Computed values

## γ-lithium aluminate(001) surface, 4.7 Å film
HSE06@PBE results
electron affinity: 2.2 eV

## Zn5Se4Te (I-4m2), (100) surface, 4.1 Å film
LDA results
electron affinity: 3.3 eV